Simulation summary

Crystal & Space group & System & Functional & Remark & Calculated bandgap [eV] & lab value \\
\hline
Mg$_{4}$Se$_{7}$O & No. 146 & - & PBE0-1/3 & - & 3.43 & - \\
Nb$_{3}$WO$_{8}$ & No. 221 & +1.6% uniaxial strain along [111] & DFT-HSE06 & - & 0.00 & - \\
η-AuSn4 & Ccce & +0.8% uniaxial strain along [100] & DFT-r2SCAN & - & 0.00 & - \\
KLi$_{6}$AsO$_{6}$ & No. 166 & - & HSE03 & - & 4.55 & - \\
GaAl3P3Sb & P3m1 & - & PBE0 & - & 1.23 & - \\
HfSeH2 & Pmn21 & +2% uniaxial strain along [100] & DFT-HSE06 & - & 0.58 & - \\
InGaScP3 & P63mc & - & HSE12 & - & 1.87 & - \\
La$_{2}$Ag$_{3}$In & No. 8 & - & DFT-r2SCAN & - & 0.00 & - \\
MgS$_{2}$ & No. 58 & on the lattice of MgSe2 & DD-r2SCANH & - & 3.19 & - \\
CaLa$_{2}$Cu & No. 123 & - & DFT-r2SCAN & - & 0.00 & - \\
V$_{5}$Ni & No. 10 & +1.5% biaxial strain in the (001) plane & DFT-HSE06 & - & 0.00 & - \\
LiFeBr$_{4}$ & No. 82 & on the lattice of LiFeCl4 & HISS & doubtful: it relaxed to a cell whose proportions differ from the given one's by over 8% & 3.52 & - \\
Y$_{3}$Zn$_{2}$Si & No. 123 & - & DFT-HSE06 & - & 0.00 & - \\
Ta3W & Cmcm & on the lattice of V3W & r2SCAN+rVV10 & - & 0.00 & - \\
MgLuNS & No. 123 & - & TASK & - & 1.60 & - \\
PdNb$_{2}$S$_{6}$ & No. 12 & - & vdW-DF3-opt2 & - & 0.00 & - \\
wurtzite aluminum arsenide & No. 186 & +1.2% uniaxial strain along [0001] & DFT-HSE06 & - & 2.33 & unstrained AlAs (cubic, F-43m): band gap = 2.16 eV (indirect) \\
La$_{3}$Sb$_{2}$S & No. 164 & - & DFT-HSE06 & - & 0.00 & - \\
Na2Al2SeS3 & P1 & - & MS2 & - & 3.84 & - \\
Ti$_{2}$V$_{2}$CN$_{3}$ & No. 65 & - & HISS & - & 0.00 & - \\
Ba2HfOS3 & Immm & - & DFT-r2SCAN & - & 2.03 & - \\
In$_{2}$GaTe$_{2}$Se & No. 164 & -1.5% biaxial strain in the (11-20) plane & HSEsol & - & 0.00 & - \\
TlAlPAs & Cm & on the lattice of InAlPAs & MS2 & - & 0.68 & - \\
Pd$_{3}$Ag & No. 166 & - & WC & - & 0.00 & - \\